Computed values

## 2L HfSe₂ with antiparallel AbC-AcB stacking order, bottom-up stacking notation, uppercase anions, clamped-ion calculation with symmetric dual-gate doping and 300 K carriers, vacuum potentials extrapolated to the plane halfway between the outermost atoms and taken as top minus bottom
rev-vdW-DF2 results
remark: the same calculation in r2SCAN+rVV10 missed its lab check
electrostatic potential step with 3×10¹³ holes per cm²: 40.8 mV
electrostatic potential step with 1×10¹³ holes per cm²: 51.3 mV
electrostatic potential step with 0.3×10¹³ holes per cm²: 67.1 mV
electrostatic potential step with no carriers: 80.4 mV
electrostatic potential step with 0.3×10¹³ electrons per cm²: 60.7 mV
electrostatic potential step with 1×10¹³ electrons per cm²: 37.4 mV

## a parallel bilayer of WSe2 in AbA BcB stacking, sites lettered from the bottom, anions in capitals, doped by two symmetric gates, carriers at 300 K, atoms held fixed, steps are vacuum above minus below, each extrapolated to the plane midway between the outermost atoms
rev-vdW-DF2 with spin-orbit coupling results
remark: the same calculation in r2SCAN+rVV10 missed its lab check
electrostatic potential step with 3×10¹³ holes per cm²: -15.1 mV
electrostatic potential step with 1×10¹³ holes per cm²: -24.4 mV
electrostatic potential step with 0.3×10¹³ holes per cm²: -38.4 mV
electrostatic potential step with no carriers: -53.0 mV
electrostatic potential step with 0.3×10¹³ electrons per cm²: -48.2 mV
electrostatic potential step with 1×10¹³ electrons per cm²: -38.6 mV